Simulation summary

## SnMoSTe3 (space group P3m1)
rev-vdW-DF2 results
N(E) within ~0.2 eV of E$_{F}$: 0.386 states/eV per atom

## NbTiN2 (space group P4/mmm)
PW91+SOC results
N(E) within ~0.2 eV of E$_{F}$: 0.465 states/eV per atom
Fermi velocity averaged over the Fermi surface: 7.872 10⁵ m/s

## ZrMoN$_{2}$ (zirconium molybdenum nitride) (space group P$\bar{6}$m2, #187)
LAK results
N(E) within ~0.2 eV of E$_{F}$: 0.170 states/eV per atom
Fermi velocity averaged over the Fermi surface: 2.109 10⁵ m/s

## intermetallic TiGa (space group P4/nmm, #129), on the lattice of TiAl
SCAN results
N(E) within ~0.2 eV of E$_{F}$: 0.884 states/eV per atom
Fermi velocity averaged over the Fermi surface: 2.707 10⁵ m/s

## MnCuAsBr (space group P3m1), at 4 GPa
GGA-PBEsol results
N(E) within ~0.2 eV of E$_{F}$: 0.447 states/eV per atom
Fermi velocity averaged over the Fermi surface: 3.394 10⁵ m/s
DOS spin polarization near E$_{F}$: 9.13 %
highest spin moment of any atom: 3.483 μ_B

## ScAlAs$_{2}$ (scandium aluminum arsenide) (space group R$\bar{3}$m, #166)
rSCAN results
N(E) within ~0.2 eV of E$_{F}$: 0.118 states/eV per atom

## KLaSi4 (space group Pmmm), +1% biaxial strain in the (100) plane
GGA-PBE results
N(E) within ~0.2 eV of E$_{F}$: 0.443 states/eV per atom
average in-plane stress (σ$_{xx}$ + σ$_{yy}$)/2 (tensile > 0): 0.792 GPa

## Nd$_{2}$ZnTiO$_{6}$ (neodymium zinc titanium oxide) (space group P4/mmm, #123), at 15 GPa
GGA-PBEsol results
remark: doubtful: the cells may be in different spin or electronic states, so their differences needn't come from the stated change
N(E) within ~0.2 eV of E$_{F}$: 0.610 states/eV per atom
DOS spin polarization near E$_{F}$: 92.86 %
highest spin moment of any atom: 2.954 μ_B

## MoPtS$_{4}$ (molybdenum platinum sulfide) (space group P$\bar{6}$m2, #187), -0.8% uniaxial strain along [11-20]
GGA-PBE results
N(E) within ~0.2 eV of E$_{F}$: 0.547 states/eV per atom

## rock-salt lanthanum monosulphide
r²SCAN results
N(E) within ~0.2 eV of E$_{F}$: 0.546 states/eV per atom
Fermi velocity averaged over the Fermi surface: 7.359 10⁵ m/s

## Mg$_{3}$SnSe$_{2}$Te$_{2}$ (space group Pmmm, #47), +2.25% uniaxial strain along [001], other dimensions held
r²SCAN results
N(E) within ~0.2 eV of E$_{F}$: 0.043 states/eV per atom
E$_{strained}$ − E$_{unstrained}$: 3.977 meV per atom
uniaxial tensile stress (negative in compression): 2.213 GPa

## indium metal (In) (space group Im$\bar{3}$m, #229)
SCAN results
N(E) within ~0.2 eV of E$_{F}$: 0.434 states/eV per atom
Fermi velocity averaged over the Fermi surface: 15.74 10⁵ m/s

## intermetallic NiFe (space group P4/nmm, #129), +2% biaxial strain in the (110) plane, other dimensions held
GGA-PBEsol results
N(E) within ~0.2 eV of E$_{F}$: 0.959 states/eV per atom
Fermi velocity averaged over the Fermi surface: 2.942 10⁵ m/s
DOS spin polarization near E$_{F}$: -53.87 %
highest spin moment of any atom: 2.608 μ_B
experiment: unstrained Fe0.5Ni0.5 (alloy, Fm-3m): ordered moment 2.6 μB (for Fe, neutron diffraction and magnetometry)

## intermetallic CoCu (space group P$\bar{6}$m2, #187)
vdW-DF results
N(E) within ~0.2 eV of E$_{F}$: 0.994 states/eV per atom
Fermi velocity averaged over the Fermi surface: 3.253 10⁵ m/s
DOS spin polarization near E$_{F}$: -66.69 %
highest spin moment of any atom: 1.583 μ_B

## Ti$_{2}$NbTa$_{2}$C$_{5}$ (titanium niobium tantalum carbide) (space group R3m, #160), -1.5% biaxial strain in the (0001) plane
DFT-LDA results
N(E) within ~0.2 eV of E$_{F}$: 0.300 states/eV per atom

## NbTaCo2 (space group P4/mmm)
r²SCAN+rVV10 results
remark: doubtful
N(E) within ~0.2 eV of E$_{F}$: 0.348 states/eV per atom
DOS spin polarization near E$_{F}$: 29.69 %